Simulation summary

L10 NiPd [P4/mmm, tetragonal] by phonons alone in PBEsol, with the spins held in order, at 300 K -> resistivity due to electron-phonon scattering at room temperature 2.86 μΩ cm, phonon-limited electron mean free path at room temperature 49.9 nm